DFT results

Q: What does HSE06 give for Hf2In2N [R-3m] (at 8 GPa)?
A: The density of states within about 0.2 eV of the Fermi level is 0.289 states/eV per atom.

Task: estimate the HSE06 result for RbCdSbBr3Cl3 [P1].
Answer: computed band gap 3.99 eV

Task: estimate the PBEsol result for GaAl5PAs5 [P3m1].
Answer: formation energy -0.43 eV/atom

Task: estimate the HSE06 result for GaAl2AsP2 [Cm] (remark: doubtful).
Answer: mean electron effective mass 0.32 m_e

Task: estimate the HSE06 result for CaLiAuAl intermetallic [Cmc2_1].
Answer: density of states within about 0.2 eV of the Fermi level 0.344 states/eV per atom

Q: What does PBEsol give for MgTiRhAl intermetallic [F-43m]?
A: The volume is 14.9 Å³/atom.

Task: estimate the HSE06 result for CdInGaSe2Te2 [C2].
Answer: computed band gap 1.76 eV

Task: estimate the WC result for Sr2AlO4 [I4/mmm].
Answer: volume 12.7 Å³/atom

Q: What does LDA give for Rb2Te5 [C2/m]?
A: The volume is 35.8 Å³/atom.

Task: estimate the BEEF-vdW result for ThOI2 [Cm].
Answer: computed band gap 1.60 eV

Q: What does r2SCAN+SOC give for the hafnium niobium aluminum carbide Hf3NbAl2C2 [P3m1]?
A: The formation energy is -0.76 eV/atom.

Q: What does PBEsol give for BaAg2SnS2Se2 [C2] (under biaxial strain of -2% in the (001) plane)?
A: The volume is 25.2 Å³/atom.

Q: What does LDA give for Th2NSbO [P3m1]?
A: The formation energy is -2.32 eV/atom.

Q: What does r2SCAN give for In8SnPb intermetallic [C2/m] (under biaxial strain of -1.6% in the (010) plane)?
A: The longest distance from Sn to its first shell of neighbours is 3.761 Å.

Q: What does AM05+SOC give for D019 MoRh3 [P63/mmc] (remark: doubtful: it includes the strain energy of another functional's geometry)?
A: The formation energy is -0.26 eV/atom.

Q: What does r2SCAN+D3(BJ) give for the potassium sodium lanthanum iodide KNa2LaI6 [R3]?
A: The static dielectric constant is 6.3.